{"formula": "AgIrTe4", "sg": "P2/m", "xc": "r²SCAN+rVV10", "N(E_F) [per eV per atom]": 0.27}
{"formula": "Zr4BBr6", "sg": "Pbam, no. 55", "xc": "r²SCAN+rVV10", "N(E_F) [per eV per atom]": 0.30}
{"formula": "Ti6CN5", "sg": "C2/m", "xc": "DFT (r2SCAN)", "N(E_F) [per eV per atom]": 0.34}
{"formula": "Hf2ZrTiN", "sg": "P4/mmm, no. 123", "xc": "DFT (r2SCAN)", "N(E_F) [per eV per atom]": 0.97}
{"formula": "Sr2GaSi", "sg": "Amm2", "xc": "DFT (r2SCAN)", "N(E_F) [per eV per atom]": 0.37}
{"formula": "Y2ScAl2", "sg": "Immm, no. 71", "xc": "DFT (r2SCAN)", "N(E_F) [per eV per atom]": 0.55}
{"formula": "La2Pd3Zn2", "sg": "C2/m, no. 12", "xc": "DFT (r2SCAN)", "N(E_F) [per eV per atom]": 0.57}
{"formula": "La3Ag2", "sg": "I4/mmm, no. 139", "xc": "DFT (r2SCAN)", "N(E_F) [per eV per atom]": 0.95}